With one-shot HSE06 on r2SCAN+rVV10 orbitals and geometries, we obtain for a free-standing (111) film of 2 cation layers cut from polar orthorhombic (Pca21) Hf0.5Zr0.5O2 (polar axis c, Hf and Zr in alternate planes, bare) (remark: not checked against measurements; the k-mesh can miss a band edge) an electron affinity from the bulk CBM at the positive polar surface of 1.83 eV and an electron affinity from the bulk CBM at the negative polar surface of 2.59 eV.

Calculations on a vacuum-separated HfO2 (111) slab containing 3 cation layers and constructed from the monoclinic structure (space group P21/c) (with 4 adsorbed H2O per face in a 49 Å² surface unit cell) with HSE06 on r2SCAN+rVV10 geometries (remark: not checked against measurements; sensitive to the arrangement of H; the k-mesh can miss a band edge) yield an E_vac − E_CBM(bulk) averaged over both faces of 1.35 eV.

Calculations on an unsupported 6-cation-layer ZrO2 (110) slab cleaved from the tetragonal P42/nmc phase (indices in the a, b, c = 3.6, 3.6, 5.2 Å setting, adsorbate-free) with r2SCAN+rVV10 (remark: not checked against measurements; it may have no barrier to the lower form; only metastable; the k-mesh can miss a band edge) yield an E_vac − E_CBM(bulk) averaged over both faces of 3.51 eV.